Computed values

B3LYP gives ordered YSc1.5In0.5N3 [Pm] (remark: doubtful: it includes the strain energy of another functional's geometry) a mixing energy relative to YSc2N3 and YIn2N3 in the Cmcm structure of 11.58 meV atom⁻¹.